{"compound": "defect complex of an oxygen vacancy and an added hydrogen atom near the a-Hf0.5Zr0.5O2/a-SiO2 heterointerface", "system": "z = 1.2 Å into amorphous Hf0.5Zr0.5O2, with z = 0 at interface 1", "method": "HISS", "remark": "one site in one model; not checked against measurements", "binding energy (positive if bound) relative to a free H atom (charge +1 before and after) [eV]": 3.71, "binding energy (positive if bound) relative to a free H atom (Fermi level at the CBM of amorphous Hf0.5Zr0.5O2) [eV]": 1.97}
{"compound": "near-interface N_O plus H in an a-Al2O3/a-InGaZnO4 stack", "system": "z = 6.6 Å into amorphous InGaZnO4, with z = 0 at interface 2", "method": "HSE06", "remark": "one site in one model; includes a wider rearrangement of the stack; an unsure charge correction; its depth differs with its charge; not checked against measurements", "binding energy (positive if bound) relative to a free H atom (charge +2 before and after) [eV]": 4.72}
{"compound": "near-interface Si_In plus H in an a-HfO2/a-In2O3 stack", "system": "z = 3.1 Å into amorphous In2O3, with z = 0 at interface 1", "method": "HISS", "remark": "one site in one model; includes a wider rearrangement of the stack; its depth differs with its charge; not checked against measurements", "binding energy (positive if bound) relative to a free H atom (Fermi level at the VBM of amorphous In2O3) [eV]": 6.12, "binding energy (positive if bound) relative to a free H atom (Fermi level at mid-gap of amorphous In2O3) [eV]": 4.64}
{"compound": "B on Si's site with added H near the interface of pseudomorphic Si0.75Ge0.25 on Si(001)", "system": "3.4 Å from interface 1 on the Si0.75Ge0.25 side", "method": "HSE06", "remark": "one site in one model; the passivant doesn't stay bonded at the defect; its rebonding leaves an atom further out short of a bond; not checked against measurements", "binding energy (positive if bound) relative to a free H atom (charge -1 before and after) [eV]": 0.46}
{"compound": "an O vacancy with added H near the interface of amorphous HfO2 on amorphous SiO2", "system": "0.3 Å into the amorphous HfO2 from interface 1", "method": "HSE06", "remark": "one site in one model; its depth differs with its charge; not checked against measurements", "binding energy (positive if bound) relative to a free H atom (charge -1 before and after) [eV]": 3.39, "binding energy (positive if bound) relative to a free H atom (Fermi level at the CBM of amorphous HfO2) [eV]": 2.84}